Computed values

r2SCAN meta-GGA gives Sr3In2O6 (strontium indium oxide) (I4/mmm, No. 139) a mean atomic volume of 15.8 Å^3/atom.
r2SCAN meta-GGA predicts that intermetallic Sc3AgIn2 (P4/mmm, No. 123) has a c-axis resistivity–mean free path product of 17.63 10⁻¹⁶ Ω m².
mBEEF predicts that Ba2 Si1 Sn1 Zn2 (P-6m2, No. 187) has a calculated bandgap energy of 0.00 eV.
DFT-LDA gives KYS2 (P-3m1) (on the lattice of KBiS2) a calculated min. direct gap of 2.878 eV.
r²SCAN+SOC gives At3 K1 Na2 (P-3m1, No. 164) a calculated bandgap energy of 2.41 eV.
r2SCAN meta-GGA predicts that K1 P1 S1 Se2 (Immm, No. 71) (remark: doubtful) has a m_e* of 0.63 m₀.
r2SCAN meta-GGA gives intermetallic Ti2PtPd (P4/mmm, No. 123) a ρλ figure of merit for basal-plane transport of 7.062 10⁻¹⁶ Ω m² and a c-axis resistivity–mean free path product of 6.153 10⁻¹⁶ Ω m².
r²SCAN-L predicts that Zr3TaSi4 (zirconium tantalum silicide) (Pm, No. 6) has an E_form of -0.74 eV per atom.